Computed values

Formula	System	Theory	Remark	Energy change per cell on H2O uptake, relative to the bare film (negative if favourable) [eV]
free-standing (001) slab of polar orthorhombic (Pca21) HfO2 with 3 cation layers	polarization along c, per 26 Å² cell: 2 H2O on each side, 1 H⁺ removed from the positive side and added to the negative side	HSE06 on r²SCAN+rVV10 geometries	not checked against measurements; the bare film is only metastable	-7.753